Computed values

With DFT-HSE06, we obtain for a two-dimensional crystal of MoSSe a theoretical bandgap energy of 2.30 eV.
Calculations on Fe2PtNi9 in Cmmm with MACE-MPA-0 (machine-learned potential) yield a mean atomic volume of 11.5 Å³ per atom.
Calculations on SrFe2ZrO6 in Imm2 (+0.5% biaxial strain in the (001) plane) with MACE-MPA-0 (machine-learned potential) yield a strain energy per atom of 0.413 meV/atom and a half-trace of the in-plane stress tensor (compression negative) of 1.101 GPa.
With DFT-PBEsol, we obtain for TaNbMo2Al12 in Pmmm a N(E) within ~0.4 eV of EF of 0.407 states/eV per atom.
With DFT-PBEsol, we obtain for LiBiCr4O8 in Imm2 a mean atomic volume of 11.1 Å³ per atom.
With DFT-PBEsol, we obtain for B2 YZn (-1% biaxial strain in the (111) plane) a lowest Γ-point phonon frequency excluding acoustic modes (imaginary reported as negative) of 141.7 1/cm.
Calculations on PtNi3Si4 in P4/mmm with DFT-PBEsol yield a mean atomic volume of 11.8 Å³ per atom.
Calculations on ordered PtGe0.5Si0.5 in P21/c (on the lattice of Ni2GeSi) with DFT-PBE yield a mean nearest-neighbor separation of 2.355 Å and a d_avg (Pt site to first-shell neighbours) of 2.496 Å.